HfO8TiZr2 in Pm, +3% biaxial strain in the (001) plane by GW (G₀W₀@PBE) => calculated band gap Eg 5.45 eV
AgAl3Ti2 in Cmmm by HSE12 => calculated band gap Eg 0.00 eV